DFT results

With RPBE//r2SCAN+rVV10, we obtain for the removal of one surface atom as SiH2(g) on bare 2×2-reconstructed Si(111) containing adatoms and rest atoms, following hydrogen adsorption to 10.4 × 10¹⁴ cm⁻² (surface area of 1.53 nm² per cell) (remark: not checked against measurements; a rebuilt layer, which a real surface needn't reach; an upper bound) an E_rem, lowest value among the sites found, any ligands sourced from the surface of 2.44 eV.
Calculations on the removal of one surface atom as ZrBr4(g) on initially bare monoclinic ZrO2(-111), after replacing 1.5 O per nm² by 2 Br each (1.33 nm² cell) with HSE06//r2SCAN+rVV10 (remark: not checked against measurements; an upper bound) yield an E_rem, lowest value among the sites found, any ligands sourced from the surface of 7.07 eV.
Calculations on the removal of one surface atom as SiH4(g) on rearranged form of bare C54-TiSi2(001), after adsorbing 15.3 H per nm² (surface area of 1.57 nm² per cell) with r2SCAN+rVV10 (remark: not checked against measurements; a rebuilt layer, which a real surface needn't reach; an upper bound) yield an E_rem, lowest value among the sites found, any ligands sourced from the surface of 1.65 eV.
Calculations on the removal of one surface atom as Al(g) on aluminum (100) surface, bare before adsorption, with 12.6 × 10¹⁴ O atoms/cm² adsorbed (surface area of 1.27 nm² per cell) with rev-vdW-DF2//r2SCAN+rVV10 (remark: not checked against measurements; a rebuilt layer, which a real surface needn't reach; an upper bound) yield an E_rem, lowest value among the sites found, any ligands sourced from the surface of 5.58 eV.
With RPBE//r2SCAN+rVV10, we obtain for the removal of one surface atom as H2O(g) on otherwise bare Y2O3(111) slab in the bixbyite structure carrying 4.6 adsorbed HF per nm² (surface area of 1.94 nm² per cell) (remark: not checked against measurements; a rebuilt layer, which a real surface needn't reach; an upper bound) an E_rem, lowest value among the sites found, any ligands sourced from the surface of 1.14 eV.
Calculations on the removal of one surface atom as Ru(g) on ruthenium (0001) surface, bare before adsorption, with 5.3 × 10¹⁴ Cl atoms/cm² adsorbed (surface area of 0.76 nm² per cell) with r2SCAN+rVV10 (remark: not checked against measurements; an upper bound) yield an E_rem, lowest value among the sites found, any ligands sourced from the surface of 8.19 eV.
Calculations on the removal of one surface atom as SCl2(g) on monolayer MoS2 with 1.4 S per nm² replaced by Cl (surface area of 1.40 nm² per cell) with r2SCAN+rVV10 (remark: not checked against measurements; an upper bound) yield an E_rem, lowest value among the sites found, any ligands sourced from the surface of 7.34 eV.
With rev-vdW-DF2//r2SCAN+rVV10, we obtain for the removal of one surface atom as SiCl4(g) on initially bare α-quartz SiO2(0001), closed by siloxane bridges, after replacing 3.5 O per nm² by 2 Cl each (1.44 nm² cell) (remark: not checked against measurements; a rebuilt layer, which a real surface needn't reach; an upper bound) an E_rem, lowest value among the sites found, any ligands sourced from the surface of 4.16 eV.
Calculations on the removal of one surface atom as InCl3(g) on initially clean InP(110) after adsorption of 10.9 Cl atoms per nm² (surface area of 1.47 nm² per cell) with HSE06//r2SCAN+rVV10 (remark: not checked against measurements; a rebuilt layer, which a real surface needn't reach; an upper bound) yield an E_rem, lowest value among the sites found, any ligands sourced from the surface of 1.48 eV.
Calculations on the removal of one surface atom as SiI4(g) on NiSi(010) (Pnma, b < a and b < c) with 7.1 I atoms per nm² adsorbed on the clean surface (surface area of 1.13 nm² per cell) with RPBE//r2SCAN+rVV10 (remark: not checked against measurements; a rebuilt layer, which a real surface needn't reach; an upper bound; the starting surface has a lower form) yield an E_rem, lowest value among the sites found, any ligands sourced from the surface of 1.46 eV.
With RPBE//r2SCAN+rVV10, we obtain for the removal of one surface atom as AlCl3(g) on AlN(10-10), with one NH2 on each top Al and one H on each top N, after replacing 4.3 NH2 per nm² by Cl (0.93 nm² cell) (remark: not checked against measurements; an upper bound) an E_rem, lowest value among the sites found, any ligands sourced from the surface of 5.99 eV.
Calculations on the removal of one surface atom as Pt(g) on initially bare Pt(111), after adsorbing 3.7 Br per nm² (0.80 nm² cell) with r2SCAN+rVV10 (remark: not checked against measurements; an upper bound) yield an E_rem, lowest value among the sites found, any ligands sourced from the surface of 6.46 eV.
Calculations on the removal of one surface atom as H2O(g) on rearranged fluorinated wurtzite ZnO(10-10) with surface F, after HF adsorption to a coverage of 6.0 nm⁻² (surface area of 1.34 nm² per cell) with rev-vdW-DF2//r2SCAN+rVV10 (remark: not checked against measurements; a rebuilt layer, which a real surface needn't reach; an upper bound) yield an E_rem, lowest value among the sites found, any ligands sourced from the surface of 2.04 eV.
With rev-vdW-DF2//r2SCAN+rVV10, we obtain for the removal of one surface atom as MgCl2(g) on Cl-substituted hydroxylated MgO(111) (13.1 bridging OH/nm² before substitution, 3.3 OH/nm² replaced) (surface area of 0.92 nm² per cell) (remark: not checked against measurements; an upper bound) an E_rem, lowest value among the sites found, any ligands sourced from the surface of 5.16 eV.
With RPBE//r2SCAN+rVV10, we obtain for the removal of one surface atom as CH4(g) on initially bare diamond(100), with symmetric dimers (2×1), after adsorbing 19.8 H per nm² (1.01 nm² cell) (remark: not checked against measurements; a rebuilt layer, which a real surface needn't reach; an upper bound; r2SCAN+rVV10's magnetism here may be an artefact) an E_rem, lowest value among the sites found, any ligands sourced from the surface of -0.60 eV.
Calculations on the removal of one surface atom as GeF(g) on germanium (100) surface, initially bare with p(2×2) buckled dimers, after adsorption of 3.1 × 10¹⁴ HF molecules/cm² (surface area of 1.28 nm² per cell) with HSE06//r2SCAN+rVV10 (remark: not checked against measurements; an upper bound) yield an E_rem, lowest value among the sites found, any ligands sourced from the surface of 4.78 eV.
Calculations on the removal of one surface atom as Cu(g) on copper (111) surface, bare before adsorption, with 4.6 × 10¹⁴ I atoms/cm² adsorbed (surface area of 0.66 nm² per cell) with r2SCAN+rVV10 (remark: not checked against measurements; an upper bound) yield an E_rem, lowest value among the sites found, any ligands sourced from the surface of 4.75 eV.
Calculations on the removal of one surface atom as GaCl3(g) on hydroxylated β-Ga2O3(010), with 5.8 terminal OH and 5.8 bridging OH per nm², after adsorbing 5.8 HCl per nm² (1.37 nm² cell) with r2SCAN+rVV10 (remark: not checked against measurements; a rebuilt layer, which a real surface needn't reach; an upper bound) yield an E_rem, lowest value among the sites found, any ligands sourced from the surface of 2.45 eV.
Calculations on the removal of one surface atom as MoF(g) on Mo(110)-(2×1)-O (0.5 ML, threefold hollow sites) after adsorption of 14.3 F atoms/nm² (surface area of 1.12 nm² per cell) with rev-vdW-DF2//r2SCAN+rVV10 (remark: not checked against measurements; a rebuilt layer, which a real surface needn't reach; an upper bound) yield an E_rem, lowest value among the sites found, any ligands sourced from the surface of 6.10 eV.
Calculations on the removal of one surface atom as HfBr4(g) on initially bare amorphous HfO2, after adsorbing 5.0 HBr per nm² (1.20 nm² cell) with r2SCAN+rVV10 (remark: not checked against measurements; a rebuilt layer, which a real surface needn't reach; an upper bound; one patch of a glass that a learned potential made) yield an E_rem, lowest value among the sites found, any ligands sourced from the surface of 4.50 eV.
Calculations on the removal of one surface atom as LaF3(g) on rearranged form of hydroxylated hexagonal La2O3(0001), with OH, after replacing 5.0 OH per nm² by F (1.20 nm² cell) with rev-vdW-DF2//r2SCAN+rVV10 (remark: not checked against measurements; an upper bound) yield an E_rem, lowest value among the sites found, any ligands sourced from the surface of 6.00 eV.
With HSE06//r2SCAN+rVV10, we obtain for the removal of one surface atom as SnF4(g) on hydroxylated rutile SnO2(110), with 4.7 terminal OH and 4.7 bridging OH per nm², after replacing 4.7 OH per nm² by F (surface area of 1.29 nm² per cell) (remark: not checked against measurements; an upper bound; sensitive to the slab's thickness) an E_rem, lowest value among the sites found, any ligands sourced from the surface of 7.49 eV.
Calculations on the removal of one surface atom as GeH(g) on initially bare Si0.5Ge0.5(100), with buckled dimers (p(2×2)), after adsorbing 3.3 HCl per nm² (surface area of 1.23 nm² per cell) with r2SCAN+rVV10 (remark: not checked against measurements; an upper bound; one random arrangement of the alloy) yield an E_rem, lowest value among the sites found, any ligands sourced from the surface of 5.86 eV.
Calculations on the removal of one surface atom as SiF4(g) on reconstruction of the clean β-phase Si3N4 (0001) face, with 5.3 N removed per nm² and 3 F put in place of each (surface area of 1.50 nm² per cell) with r2SCAN+rVV10 (remark: not checked against measurements; a rebuilt layer, which a real surface needn't reach; an upper bound) yield an E_rem, lowest value among the sites found, any ligands sourced from the surface of 1.75 eV.
With r2SCAN+rVV10, we obtain for the removal of one surface atom as IrCl3(g) on iridium (111) surface, bare before adsorption, with 11.8 × 10¹⁴ Cl atoms/cm² adsorbed (surface area of 0.76 nm² per cell) (remark: not checked against measurements; a rebuilt layer, which a real surface needn't reach; an upper bound) an E_rem, lowest value among the sites found, any ligands sourced from the surface of 2.98 eV.
With RPBE//r2SCAN+rVV10, we obtain for the removal of one surface atom as InF3(g) on (111)-oriented bixbyite In2O3 with 10.1 oxygen atoms per nm² of its clean surface exchanged for fluorine at 2 F per O (surface area of 1.78 nm² per cell) (remark: not checked against measurements; a rebuilt layer, which a real surface needn't reach; an upper bound) an E_rem, lowest value among the sites found, any ligands sourced from the surface of 0.56 eV.
Calculations on the removal of one surface atom as TiF4(g) on initially clean TiN(100) after adsorption of 22.4 F atoms per nm² (surface area of 0.71 nm² per cell) with rev-vdW-DF2//r2SCAN+rVV10 (remark: not checked against measurements; a rebuilt layer, which a real surface needn't reach; an upper bound; the slab may be too thin) yield an E_rem, lowest value among the sites found, any ligands sourced from the surface of 2.58 eV.
With rev-vdW-DF2//r2SCAN+rVV10, we obtain for the removal of one surface atom as InF3(g) on initially clean amorphous InGaZnO4 after adsorption of 6.0 HF/nm² (surface area of 1.16 nm² per cell) (remark: not checked against measurements; a rebuilt layer, which a real surface needn't reach; an upper bound; one patch of a glass that a learned potential made) an E_rem, lowest value among the sites found, any ligands sourced from the surface of 3.96 eV.
Calculations on the removal of one surface atom as AlCl3(g) on initially bare NiAl(110), after adsorbing 4.3 Cl per nm² (0.92 nm² cell) with rev-vdW-DF2//r2SCAN+rVV10 (remark: not checked against measurements; an upper bound) yield an E_rem, lowest value among the sites found, any ligands sourced from the surface of 2.07 eV.
Calculations on the removal of one surface atom as AlCl3(g) on initially bare α-Al2O3(0001), after replacing 5.1 O per nm² by 2 Cl each (1.37 nm² cell) with HSE06//r2SCAN+rVV10 (remark: not checked against measurements; a rebuilt layer, which a real surface needn't reach; an upper bound) yield an E_rem, lowest value among the sites found, any ligands sourced from the surface of 0.72 eV.
Calculations on the removal of one surface atom as TiF4(g) on initially bare rutile TiO2(110), after adsorbing 7.8 HF per nm² (1.15 nm² cell) with rev-vdW-DF2//r2SCAN+rVV10 (remark: not checked against measurements; a rebuilt layer, which a real surface needn't reach; an upper bound; sensitive to the slab's thickness) yield an E_rem, lowest value among the sites found, any ligands sourced from the surface of 1.62 eV.